Calculated properties

We ran scalar-relativistic LDA on the cadmium–mercury neutral-atom pair in isolation (lowest-lying state found, measured from the free-atom dissociation limit) (remark: not checked against measurements) and found that its pair potential V(r) at r = 0.4 Å is 8422.5 eV, its pair potential V(r) at r = 0.45 Å is 5874.1 eV, its pair potential V(r) at r = 0.5 Å is 4234.3 eV, its pair potential V(r) at r = 0.6 Å is 2359.5 eV, its pair potential V(r) at r = 0.7 Å is 1362.0 eV and its pair potential V(r) at r = 0.8 Å is 807.6 eV.